PbCaTiRuO6 [I-4] was studied in DFT (LDA), where its magnetic moment per atom equals 0.00 μ_B/atom.

Within rVV10, W4SeTe7 [Pm] is found to have an isotropic shear modulus μ (Hill approximation) of 29.05 GPa, an isotropic Young's modulus in the Voigt–Reuss–Hill (VRH) scheme of 70.64 GPa and a Hill-averaged Poisson ratio of 0.216.

CoNiSi4 [Imma] was studied in DFT-PBE, where its length of lattice vector a equals 7.610 Å, its b equals 10.77 Å and its length of lattice vector c equals 7.615 Å.

Within DFT (LDA), the point defect Hg_Al (next to 6 Al, 2 Cu and 4 Mo) in Mo2CuAl5 [P4/mmm] (Hg doping level: 20%) (remark: doubtful) is found to have a N(E) within ~0.4 eV of E_F of 0.424 states/eV per atom.